Simulation summary

We ran PBEsol+DMFT on a neutral F interstitial in W2V2S5Se3 (P3m1) (36-atom cell) and found that its highest long-lived on-site d-electron moment in the paramagnetic (PM) phase is 0.543 μ_B and its max. d-shell μ_inst is 1.849 μ_B. When orthorhombic WNbS3Te (Pmm2, no. 25) is calculated with PBEsol+DMFT, the highest long-lived on-site d-electron moment in the paramagnetic (PM) phase is 0.127 μ_B and the max. d-shell μ_inst is 1.692 μ_B. We ran PBEsol+DMFT on monoclinic V3NbAs4Te4 (C2, no. 5) and found that its highest long-lived on-site d-electron moment in the paramagnetic (PM) phase is 1.197 μ_B, its max. d-shell μ_inst is 2.178 μ_B and its quasiparticle mass enhancement is 1.855. We ran PBEsol+DMFT on tetragonal MoTiBa2O6 (I4/mmm, no. 139) and found that its highest long-lived on-site d-electron moment in the paramagnetic (PM) phase is 1.347 μ_B and its max. d-shell μ_inst is 1.995 μ_B. We ran PBEsol+DMFT on tetragonal NiCaO3 (I4/mcm, no. 140) and found that its highest long-lived on-site d-electron moment in the paramagnetic (PM) phase is 0.070 μ_B, its max. d-shell μ_inst is 1.216 μ_B and its quasiparticle mass enhancement is 1.157. We ran PBEsol+DMFT on monoclinic Al7Fe5La (C2, no. 5) and found that its highest long-lived on-site d-electron moment in the paramagnetic (PM) phase is 1.578 μ_B and its max. d-shell μ_inst is 2.214 μ_B. When cubic Laves phase Cr2Ta is calculated with PBEsol+DMFT, the highest long-lived on-site d-electron moment in the paramagnetic (PM) phase is 0.227 μ_B and the max. d-shell μ_inst is 1.972 μ_B. We ran PBEsol+DMFT on tetragonal Ga2Mo2Hf (P4/mbm, no. 127) and found that its highest long-lived on-site d-electron moment in the paramagnetic (PM) phase is 0.097 μ_B, its max. d-shell μ_inst is 1.737 μ_B and its quasiparticle mass enhancement is 1.101. We ran PBEsol+DMFT on rhombohedral Cu2Ni2Co3 (R3m, no. 160) and found that its highest long-lived on-site d-electron moment in the paramagnetic (PM) phase is 0.981 μ_B and its max. d-shell μ_inst is 1.653 μ_B. When substitutional Cr on the vanadium site in cubic V3Te (Pm-3n, no. 223) (1/24 substitution) is calculated with PBEsol+DMFT, the highest long-lived on-site d-electron moment in the paramagnetic (PM) phase is 0.325 μ_B and the max. d-shell μ_inst is 2.076 μ_B. We ran PBEsol+DMFT on substitutional Al on the Mo site in cubic CrMoBa2O6 (Fm-3m, no. 225) (1/4 substitution) and found that its highest long-lived on-site d-electron moment in the paramagnetic (PM) phase is 2.844 μ_B and its max. d-shell μ_inst is 3.022 μ_B. When a neutral Ti-on-Ir antisite in TiIrSi (Pnma) (24-atom cell) is calculated with PBEsol+DMFT, the highest long-lived on-site d-electron moment in the paramagnetic (PM) phase is 0.172 μ_B and the max. d-shell μ_inst is 1.626 μ_B. We ran PBEsol+DMFT on Cr substituting for B in chalcopyrite CuBSe2 (I-42d) (1 in 10) and found that its highest long-lived on-site d-electron moment in the paramagnetic (PM) phase is 3.648 μ_B and its max. d-shell μ_inst is 3.830 μ_B. When a slab cut parallel to the (100) plane of HfNiAs2 (≈10-Å-thick layer with the outermost As substituted by P, indices in the ordered crystal's lattice basis) is calculated with PBEsol+DMFT, the highest long-lived on-site d-electron moment in the paramagnetic (PM) phase is 0.106 μ_B, the max. d-shell μ_inst is 0.988 μ_B and the quasiparticle mass enhancement is 1.128. We ran PBEsol+DMFT on a neutral Ru-site vacancy in cubic Ru2MnAs (Fm-3m, no. 225) (32-site supercell) and found that its highest long-lived on-site d-electron moment in the paramagnetic (PM) phase is 3.644 μ_B and its max. d-shell μ_inst is 3.786 μ_B. We ran PBEsol+DMFT on trigonal Ti6N2O (P-31m, no. 162) and found that its highest long-lived on-site d-electron moment in the paramagnetic (PM) phase is 0.111 μ_B and its max. d-shell μ_inst is 1.550 μ_B. When tetragonal AlFeMn (I4mm, no. 107) is calculated with PBEsol+DMFT, the highest long-lived on-site d-electron moment in the paramagnetic (PM) phase is 0.699 μ_B, the max. d-shell μ_inst is 2.127 μ_B and the quasiparticle mass enhancement is 1.854. We ran PBEsol+DMFT on BiRhF6 (R-3) and found that its highest long-lived on-site d-electron moment in the paramagnetic (PM) phase is 0.027 μ_B and its max. d-shell μ_inst is 0.795 μ_B. When a neutral N-site vacancy in rhombohedral AuMn2N (R-3m, no. 166) (28-site supercell) is calculated with PBEsol+DMFT, the highest long-lived on-site d-electron moment in the paramagnetic (PM) phase is 3.950 μ_B and the max. d-shell μ_inst is 4.066 μ_B. We ran PBEsol+DMFT on trigonal InTi3S6 (P-3m1, no. 164) and found that its highest long-lived on-site d-electron moment in the paramagnetic (PM) phase is 0.136 μ_B and its max. d-shell μ_inst is 1.486 μ_B. When substitutional Co on the Nb site in monoclinic NbTe4 (niobium tetratelluride) (C2/c, no. 15) (1/6 substitution) is calculated with PBEsol+DMFT, the highest long-lived on-site d-electron moment in the paramagnetic (PM) phase is 2.500 μ_B and the max. d-shell μ_inst is 2.648 μ_B. We ran PBEsol+DMFT on substitutional Bi on the Ge site in C38-type manganese aluminum germanide (1/8 substitution) and found that its highest long-lived on-site d-electron moment in the paramagnetic (PM) phase is 2.309 μ_B and its max. d-shell μ_inst is 2.817 μ_B. We ran PBEsol+DMFT on substitutional Ni on the Cd site in tetragonal CdIn2O4 (cadmium indate) (I41/amd, no. 141) (1/4 substitution) and found that its highest long-lived on-site d-electron moment in the paramagnetic (PM) phase is 1.952 μ_B and its max. d-shell μ_inst is 1.968 μ_B. When the (010) surface of orthorhombic Fe2C (diiron carbide) (Pbcm, no. 57) (thickness t = 7.3 Å) is calculated with PBEsol+DMFT, the highest long-lived on-site d-electron moment in the paramagnetic (PM) phase is 2.534 μ_B and the max. d-shell μ_inst is 2.774 μ_B.